Computed values

As substituting for one Ti atom 0.6 Å beneath the Si/Ti-terminated (131) surface of C54 TiSi₂ (axes a < b < c, As relaxes off the site) was studied in RPBE on rescaled rev-vdW-DF2 geometries (remark: the same calculation in rev-vdW-DF2 missed its lab check on pure metals; metastable, as the impurity lies lower away from the site), where its substitutional incorporation energy (As source: gaseous AsH₃ minus 3/2 H₂, Ti sink: crystalline Ti) equals 1.69 eV and its impurity segregation energy, E(this site) − E(same site type 4.6 Å deep) equals -1.83 eV.
The band of the Si-O stretch of O bonded to Hf and Si (mixed with the Hf-O stretch of O bonded to Hf and Si; one mode per cell) at the reacting site before the step Hf-O-H* + SiCl4 → Hf-O-SiCl3* + HCl (earlier: HfCl4 binds at O-H and loses Cl as HCl, then H2O replaces the grafted group's Cl with OH, releasing HCl (three times)) on α-cristobalite SiO2(101) with 4.9 single silanols per nm² (1.6 nm² cell) was studied in rev-vdW-DF2, where its average interatomic distance in the bonds that stretch equals 1.621 Å.
the reaction Ru(acac)2(CO)2* → Ru(acac)2(CO)* + CO* on Ru(0001) (acac: acetylacetonate) was studied in r2SCAN+rVV10//rev-vdW-DF2 (remark: the same calculation in rev-vdW-DF2 missed its lab check), where its forward barrier Ea,fwd, referenced to the adsorbed reactant equals 0.24 eV and its energy of the activated complex relative to the reactant in the gas phase equals -3.46 eV.
An O atom (neighbours Ga at 1.96 Å (which has 4 O), Zn at 2.04 Å (4 O), Zn at 2.05 Å (4 O), In at 2.12 Å (5 O); 2.32 Å from the defect) at an O vacancy (charge +2; the missing O was bonded to 2 In and 1 Zn; nearest metals Zn at 2.0 Å, In at 2.5 Å, In at 2.6 Å, Zn at 2.8 Å and Zn at 3.0 Å) in amorphous InGaZnO4 (cooled at 270 K/ps) (1 eV broadening, energy scale calibrated to ZnO's measured peak) was studied in r2SCAN with a full core hole (remark: not checked against measurements; a learned potential made the glass; includes a lasting rearrangement of the glass), where its σ_abs at the only O K-edge peak equals 1.17 Mb.
An O vacancy neighboring interstitial H in zinc(II) oxide (net spin 0 μB at charge +3 and 1 μB at charge +2, in a metastable form at charge +2) was studied in DD-r2SCAN (remark: one charge is never the lowest (negative U); the pair isn't bound at some charges; from an extrapolated curve; such values missed their lab check), where its relaxation energy in charge state +2, from the equilibrium geometry of charge state +3 equals 0.97 eV and its S (q = +2, from the q = +3 geometry) equals 52.
the gas-phase dissociative electron attachment e⁻ + ZrF(NMe2) → Zr(NMe2)⁻ + F was studied in PBE0-D3(BJ)//ωB97X-D3(BJ) (remark: not checked against measurements; a ground state's spin is unsure), where its thermochemical threshold at 0 K equals 6.19 eV.
Within r2SCAN, interstitial H at the coincidence interface of tetragonal MoSi2(110) with Ru(0001) (most stable site, one solute atom per 1.24 nm², matched at 7:19 surface cells, rotated by 4.2°, Ru strained by 1.6% and 1.3%) (remark: an idealized interface, with no sites tried inside the Ru) is found to have a distance between the hydrogen solute and its closest ruthenium neighbor of 1.78 Å, a distance between the hydrogen solute and its closest molybdenum neighbor of 2.01 Å, a distance between the hydrogen solute and its closest silicon neighbor of 2.36 Å, a net atomic charge of the H solute (Bader) of -0.28 e and a Voronoi volume of the H solute of 8.6 Å³.
The band of the antisymmetric deformation of GeH3 bonded to Si (2 modes per cell) at the reacting site before the step GeH3* → GeH* + H2(g) (at two bonded surface atoms (Si-GeH3 and Si-H)) on Si(110) with adsorbed H covering the rest of the surface (1.3 nm² cell) was studied in rev-vdW-DF2 (remark: not checked against measurements), where its out-of-plane IR intensity per cell equals 1.7 km/mol.
Within r2SCAN+rVV10//rev-vdW-DF2, surface-bound CHC on IrSi (011) in the b < a < c axis setting, Si-terminated (remark: the same calculation in rev-vdW-DF2 missed its lab check) is found to have a formation energy w.r.t. CH₄(g) + H₂(g) of 3.27 eV.
Within PBEsol, Cu on Ti's site at the prismatic ⟨a⟩ edge dislocation in Ti (P63/mmc) (Burgers vector 1/3⟨11-20⟩, line along [0001], glide plane (1-100), one defect per 9.2 Å of line) is found to have a dNN(Cu) in the bulk of 2.8 Å and a net charge on the copper atom from Löwdin population analysis, in the bulk of 0.47 e.
Within r2SCAN+rVV10, the reaction MoO2(acac)2 → MoO2(acac)2* (between the inhibitors; MoO2(acac)2 = bis(acetylacetonato)dioxomolybdenum) at a full inhibitor layer of bis(dimethylamino)dimethylsilane (bound by SiMe2(NMe2)2 → SiC6H17N2* + ½ H2; 2.0 per nm²) on clean Mo(110) (1.54 nm² cell) (remark: not checked against measurements; the inhibitors move aside, over an unknown barrier) is found to have a reaction energy with the products still adsorbed, referenced to the separated reactants of -2.06 eV.
Within r2SCAN, interstitial Ru in 4H-SiC (P63mc) (in its lowest form at each charge) (remark: not checked against measurements) is found to have a relaxation volume in charge state +1 with the Fermi level at the valence band maximum of 13.5 Å³, an Ω_rel for q = +1 with EF at the conduction-band minimum of 13.8 Å³, a linear strain dependence of the formation energy under in-plane biaxial tension on (001), defect charge +1, Fermi level pinned at the valence band edge of -439 meV/%, a strain derivative of the defect formation energy for uniaxial stress along [100] (tensile strain positive), charge state +1, EF at the VBM, minimum over defect orientations of -190 meV/% and a max. dE_f/dε over orientations (uniaxial stress ∥ [100], tensile ε > 0, q = +1, EF = E_VBM) of -146 meV/%.
Cu dissolved in diniobium nitride (P3̄1m) (rich limits set by the pure elements or spontaneous vacancies, ignoring other compounds) was studied in r2SCAN (remark: not checked against measurements), where its equilibrium activation energy for diffusion by the interstitial mechanism, relative to its most stable site (Nb-rich limit) equals 2.86 eV and its equilibrium activation energy for diffusion by the interstitial mechanism, relative to its most stable site (N-rich limit) equals 4.44 eV.
a slab model of the orthorhombic Pca21 Hf₀.₅Zr₀.₅O₂ (001) surface (free-standing, 8 cation layers) (polar axis c, Hf and Zr in alternate planes, bare, faces named by its polarization as cut) was studied in r2SCAN+rVV10 (remark: this method missed its lab check; the film left that phase as it relaxed, and what it became depends on the search), where its bulk-referenced out-of-plane strain between cation planes 1 and 2 (labeled from the face with positive bound polarization charge) equals 7.7 %, its bulk-referenced out-of-plane strain between cation planes 2 and 3 (labeled from the face with positive bound polarization charge) equals 4.0 %, its bulk-referenced out-of-plane strain between cation planes 3 and 4 (labeled from the face with positive bound polarization charge) equals 4.5 %, its bulk-referenced out-of-plane strain between cation planes 4 and 5 (labeled from the face with positive bound polarization charge) equals 4.4 %, its bulk-referenced out-of-plane strain between cation planes 5 and 6 (labeled from the face with positive bound polarization charge) equals 4.6 % and its bulk-referenced out-of-plane strain between cation planes 6 and 7 (labeled from the face with positive bound polarization charge) equals 4.0 %.
Within r2SCAN, interstitial Au in baddeleyite-type hafnia (net spin 1 μB at charge +2 and 0 μB at charge +1) (remark: one charge is never the lowest (negative U); such values missed their lab check) is found to have a relaxation energy in charge state +2, from the equilibrium geometry of charge state +1 of 1.55 eV and a relaxation energy in charge state +1, from the equilibrium geometry of charge state +2 of 1.65 eV.
Within r2SCAN, a Zn atom (bonded to 4 O; 3.89 Å from the defect) at an O vacancy holding one H (charge -1; as H on metal; the missing O was bonded to 1 In, 1 Ga and 1 Zn; nearest metals Zn at 1.5 Å, Ga at 1.6 Å, In at 2.4 Å, Ga at 3.1 Å and Zn at 3.3 Å) in amorphous indium gallium zinc oxide with an atomic ratio of In:Ga:Zn = 1:3:2 (remark: such values missed their lab check; a learned potential made the glass; the structure isn't a minimum in HSE06; metals trap two of the electrons, and in HSE06 such forms are almost never as stable as charge +1) is found to have a ⁶⁷Zn quadrupole coupling constant (C_Q) of 20.1 MHz and an electric-field-gradient (EFG) asymmetry η of 0.18.
missing In atom near the interface of amorphous HfO₂ with amorphous In₃GaZn₂O₈ (3.2 Å into the amorphous In3GaZn2O8 from interface 1) was studied in HISS (remark: one site in one model; a metastable level in HSE06; the same calculation in HSE06 missed its lab check), where its Fermi level above the amorphous In₃GaZn₂O₈ VBM at which charge states -2 and -3 have equal formation energy equals 1.71 eV.
gaseous PtMe (name: methylplatinum) was studied in ωB97M-V//ωB97X-D3(BJ) (remark: spin-contaminated), where its weight of Pt-centered 6s orbitals in the vertical-ionization hole orbital equals 45 %, its weight of Pt-centered 5d orbitals in the vertical-ionization hole orbital equals 39 %, its weight of C-centered 2p orbitals in the vertical-ionization hole orbital equals 14 % and its r_rms of the orbital vacated on vertical ionisation equals 1.5 Å.
Within optB88-vdW//rev-vdW-DF2, the dissociation of SiBr₂N(CH₃)₂* into SiBrN(CH₃)₂* and Br* on the Si-terminated TiSi(210) surface (lattice parameters b < c < a) (remark: the same calculation in rev-vdW-DF2 missed its lab check) is found to have a forward barrier Ea,fwd, referenced to the adsorbed reactant of 0.00 eV.
Re₂C (P6₃/mmc) (r2SCAN structure) was studied in r2SCAN+SOC, where its Sharvin conductance per unit area through the (0001) plane equals 0.881 ×10¹⁵ S/m², its Sharvin conductance per unit area through the (101̄0) plane equals 0.504 ×10¹⁵ S/m², its Sharvin conductance per unit area through the (112̄0) plane equals 0.501 ×10¹⁵ S/m² and its Sharvin conductance per unit area through the (101̄1) plane equals 0.559 ×10¹⁵ S/m².
cleavage of the InFBr–F bond in gas-phase InF₂Br was studied in r2SCAN-D4//ωB97X-D3(BJ) (remark: not checked against measurements), where its BDE at 0 K equals 4.35 eV.
The band of the Al-F stretch of F bonded to Al (mixed with the motion of the slab's own bonds; 7 modes per cell) on fluorinated α-Al2O3(0001), with 5.1 terminal F and 5.1 bridging F per nm² (1.4 nm² cell) was studied in PBEsol (remark: not checked against measurements), where its out-of-plane IR intensity per cell equals 480 km/mol.
the gas-phase reaction Al(C2H5)2I → Al(C2H5)2 + I was studied in r2SCAN-D4//PBE0-D3(BJ) (remark: not checked against measurements), where its reaction enthalpy at 298 K equals 354.8 kJ/mol.
Within rev-vdW-DF2, SiMe3Cl adsorbed on bare W(110) (coverage 0.88 per nm², intact) (remark: at best metastable, as a reacted form is lower in r2SCAN+rVV10) is found to have a shortest bond from adsorbate Cl to surface W of 2.66 Å.
Within rev-vdW-DF2, atomic O adsorbed on Ni-terminated δ-Ni2Si(100) (axes b < a < c) (remark: this method missed its lab check) is found to have a formation energy w.r.t. H₂O(g) + H₂(g) of -0.27 eV.
gaseous Ir(cyclo[C(CH2)CHCHCHCH])(cod) (cod: 1,5-cyclooctadiene) was studied in ωB97M-V//ωB97X-D3(BJ), where its spin multiplicity of the ground state equals 2.
Within r2SCAN with HSE06 band edges, interstitial K in zirconium orthosilicate (I4₁/amd) (remark: a lower state may be missing; the carriers may be the host's own; such peaks were too low in GaN) is found to have an emission peak energy for radiative hole capture in charge state 0 of 4.63 eV.
the gas-phase dissociative ionization e⁻ + RhFCl2 → RhFCl⁺ + Cl + 2 e⁻ was studied in CCSD(T)//ωB97X-D3(BJ) (remark: not checked against measurements; a ground state's spin is unsure), where its thermochemical threshold at 0 K equals 12.57 eV.
A N-for-O substitution in β-gallium(III) oxide (C2/m) (charge -1, on the O site with 4 Ga at 1.87 to 2.07 Å) was studied in r2SCAN (remark: such values missed their lab check), where its initial-state O 1s core-level binding energy shift relative to the pristine crystal for an atom 2.6 Å from the defect center equals -0.66 eV, its initial-state contribution to the O 1s XPS binding-energy shift from the pristine crystal, averaged over 2 atoms 2.7 Å from the defect centre equals -0.68 eV, its initial-state contribution to the O 1s XPS binding-energy shift from the pristine crystal, averaged over 4 atoms 2.9 Å from the defect centre equals -0.46 eV, its initial-state contribution to the O 1s XPS binding-energy shift from the pristine crystal, averaged over 2 atoms 3.0 Å from the defect centre equals -0.44 eV and its initial-state contribution to the O 1s XPS binding-energy shift from the pristine crystal, averaged over 2 atoms 3.1 Å from the defect centre equals -0.45 eV.
The reaction SiH2Cl* → SiH2* + Cl* (further dissociation; following SiH2Cl2 → SiH2Cl* + Cl*; the grafted Si is bonded to three Cu of the surface) on clean Cu(111) (0.88 nm² cell) was studied in r2SCAN+rVV10, where its d(Si–Cl) at the TS (bond cleaved) equals 2.64 Å and its minimum possible magnitude of the imaginary frequency at the saddle point equals 128 cm⁻¹.
Within rev-vdW-DF2, an adlayer of Cp on Ni(111) (0.85 nm² cell) is found to have a work function at an adsorbate density of 1.2 nm⁻² of 4.31 eV, an average Bader charge per adsorbate at a coverage of 1.2 nm⁻² of -0.28 e, a work function at an adsorbate density of 2.4 nm⁻² of 3.81 eV, an average Bader charge per adsorbate at a coverage of 2.4 nm⁻² of -0.39 e, a work function at an adsorbate density of 3.5 nm⁻² of 3.58 eV and an average Bader charge per adsorbate at a coverage of 3.5 nm⁻² of -0.47 e.
Within PBEsol, the band of the symmetric N-H stretch of NH2 bonded to Si (2 modes per cell) at the reacting site after the step N-H* + Hf(NMe2)4 → N-Hf(NMe2)3* + HNMe2 on β-Si₃N₄(0001) surface terminated with 6.0 NH₂ and 6.0 NH per nm² (1.5 nm² cell) (remark: not checked against measurements; the product may have lower forms) is found to have an out-of-plane IR intensity per cell of 8.4 km/mol.